{"formula": "binding of F⁻ to [VO(H₂O)₅]²⁺ in aqueous solution to form [VOF(H₂O)₄]⁺ and H₂O", "xc": "r2SCAN-D4/SMD//B3LYP-D4 with 12 explicit outer waters", "remark": "the same calculation in ωB97M-V/SMD missed its lab check; the method's mean absolute error on like measurements is 1.9 log units; a structure keeps a stray imaginary mode", "log₁₀ K_bind (25 °C)": 5.5}
{"formula": "the aqueous equilibrium [Au(H2O)4]³⁺ + C2O4²⁻ ⇌ [Au(C2O4)(H2O)2]⁺ + 2 H2O", "case": "ligand, in any protonation state: oxalate", "xc": "DLPNO-CCSD(T)/CBS//B3LYP-D4 plus ωB97M-V/SMD solvation with no outer waters", "remark": "the same calculation in ωB97M-V/SMD missed its lab check; the method's mean absolute error on like measurements is 9.5 log units", "log₁₀ K_bind (25 °C)": 47.5}
{"formula": "the aqueous equilibrium [Cr(H2O)6]³⁺ + C3H3N2⁻ ⇌ [Cr(C3H4N2)(OH)(H2O)4]²⁺ + H2O", "case": "ligand, in any protonation state: pyrazole", "xc": "r2SCAN-D4/SMD//B3LYP-D4 with no outer waters", "remark": "the same calculation in ωB97M-V/SMD missed its lab check; the method's mean absolute error on like measurements is 8.8 log units", "log₁₀ K_bind (25 °C)": 29.2}
{"formula": "the aqueous equilibrium [AlCl(H2O)5]²⁺ + Cl⁻ ⇌ [AlCl2(H2O)4]⁺ + H2O", "xc": "LC-ωPBE-D3(BJ)/SMD//B3LYP-D4 with no outer waters", "remark": "the same calculation in ωB97M-V/SMD missed its lab check; the method's mean absolute error on like measurements is 8.8 log units; a structure keeps a stray imaginary mode", "log₁₀ K_bind (25 °C)": 7.1}
{"formula": "aqueous equilibrium [Cu(NH3)2]⁺ + NH3 ⇌ [Cu(NH3)3]⁺", "xc": "ωB97M-V/SMD//B3LYP-D4 with no outer waters", "remark": "this method missed its lab check; the method's mean absolute error on like measurements is 8.1 log units", "log₁₀ K_bind (25 °C)": 0.0, "Δ_rG⦵(25 °C) [kJ mol⁻¹]": -0.3}
{"formula": "reaction of [Au(H₂O)₄]³⁺ with NH₃ in water to yield [Au(NH₃)(H₂O)₃]³⁺ and H₂O", "xc": "LC-ωPBE-D3(BJ)/SMD//B3LYP-D4 with no outer waters", "remark": "the same calculation in ωB97M-V/SMD missed its lab check; the method's mean absolute error on like measurements is 8.8 log units", "log₁₀ K_bind (25 °C)": 23.5}
{"formula": "displacement of one H₂O from aqueous [SnF(H₂O)₅]³⁺ by F⁻ to form [SnF₂(H₂O)₄]²⁺", "xc": "ωB97M-V/C-PCM//B3LYP-D4 with no outer waters", "remark": "the same calculation in ωB97M-V/SMD missed its lab check", "log₁₀ K_bind (25 °C)": 38.7}
{"formula": "the aqueous equilibrium [Au(SO3)(H2O)]⁻ + SO3²⁻ ⇌ [Au(SO3)2]³⁻ + H2O", "case": "ligand, in any protonation state: sulfite", "xc": "ωB97M-V/SMD//B3LYP-D4 with no outer waters", "remark": "this method missed its lab check; the method's mean absolute error on like measurements is 8.1 log units", "log₁₀ K_bind (25 °C)": 15.4, "Δ_rG⦵(25 °C) [kJ mol⁻¹]": -88.0}
{"formula": "binding of the C₃H₃N₂⁻ anion to [Pd(H₂O)₄]²⁺ yielding [Pd(C₃H₄N₂)(OH)(H₂O)₂]⁺ + H₂O in water", "case": "ligand, in any protonation state: pyrazole", "xc": "DLPNO-CCSD(T)/CBS//B3LYP-D4 plus ωB97M-V/SMD solvation with no outer waters", "remark": "the same calculation in ωB97M-V/SMD missed its lab check; the method's mean absolute error on like measurements is 9.5 log units", "log₁₀ K_bind (25 °C)": 32.3}
{"formula": "ligand-exchange equilibrium [Pt(H₂O)₄]²⁺ + C₂H₈N₂ ⇌ [Pt(C₂H₈N₂)(H₂O)₂]²⁺ + 2 H₂O in water", "case": "ligand, in any protonation state: ethylenediamine", "xc": "ωB97M-V/SMD//B3LYP-D4 with 12 explicit outer waters", "remark": "this method missed its lab check; the method's mean absolute error on like measurements is 1.8 log units; a structure keeps a stray imaginary mode", "log₁₀ K_bind (25 °C)": 27.8, "Δ_rG⦵(25 °C) [kJ mol⁻¹]": -158.8}
{"formula": "binding of the H₂PO₄⁻ anion to [Ni(H₂O)₆]²⁺ yielding [Ni(H₂PO₄)(H₂O)₅]⁺ + H₂O in water", "case": "ligand, in any protonation state: phosphate", "xc": "LC-ωPBE-D3(BJ)/SMD//B3LYP-D4 with no outer waters", "remark": "the same calculation in ωB97M-V/SMD missed its lab check; the method's mean absolute error on like measurements is 8.8 log units", "log₁₀ K_bind (25 °C)": 6.2}
{"formula": "aqueous-phase ligand exchange [Bi(HO₂)₂(H₂O)₄]⁺ + HO₂⁻ → [Bi(HO₂)₂(H₂O₂)(OH)] + 3 H₂O", "case": "ligand, in any protonation state: peroxide", "xc": "ωB97M-V/SMD//B3LYP-D4 with no outer waters", "remark": "this method missed its lab check; the method's mean absolute error on like measurements is 8.1 log units", "log₁₀ K_bind (25 °C)": 17.7, "Δ_rG⦵(25 °C) [kJ mol⁻¹]": -100.8}
{"formula": "[CuF(H₂O)₅]+ + F- = [CuF₂(H₂O)₄] + H₂O (aqueous)", "xc": "r2SCAN-D4/SMD//B3LYP-D4 with no outer waters", "remark": "the same calculation in ωB97M-V/SMD missed its lab check; the method's mean absolute error on like measurements is 8.8 log units", "log₁₀ K_bind (25 °C)": 14.2}
{"formula": "binding of the CH₃O₃S⁻ anion to [Zn(H₂O)₆]²⁺ yielding [Zn(CH₃O₃S)(H₂O)₅]⁺ + H₂O in water", "case": "ligand, in any protonation state: methanesulfonate", "xc": "ωB97M-V/SMD//B3LYP-D4 with 12 explicit outer waters plus a DLPNO-CCSD(T) correction found without them", "remark": "the same calculation in ωB97M-V/SMD missed its lab check; the method's mean absolute error on like measurements is 2.3 log units", "log₁₀ K_bind (25 °C)": 1.3}
{"formula": "reaction of [Cr(H₂O)₆]³⁺ with C₃H₄N₂ in water to yield [Cr(C₃H₄N₂)(H₂O)₅]³⁺ and H₂O", "case": "ligand, in any protonation state: pyrazole", "xc": "r2SCAN-D4/SMD//B3LYP-D4 with no outer waters", "remark": "the same calculation in ωB97M-V/SMD missed its lab check; the method's mean absolute error on like measurements is 8.8 log units", "log₁₀ K_bind (25 °C)": 4.2}
{"formula": "ligand-exchange equilibrium [Sn(H₂O)₅]²⁺ + C₂H₈N₂ ⇌ [Sn(C₂H₈N₂)(H₂O)₂]²⁺ + 3 H₂O in water", "case": "ligand, in any protonation state: ethylenediamine", "xc": "PBE0-D3(BJ)/SMD//B3LYP-D4 with no outer waters", "remark": "the same calculation in ωB97M-V/SMD missed its lab check; the method's mean absolute error on like measurements is 8.8 log units", "log₁₀ K_bind (25 °C)": 16.5}